First-principles data

Ga2AlNAs2 (space group P3m1) (+1.5% biaxial strain in (0001), no Poisson relaxation) was studied in TPSS, where its near-Fermi-level density of states (DOS, window half-width ≈ 0.2 eV) equals 0.100 states/eV per atom.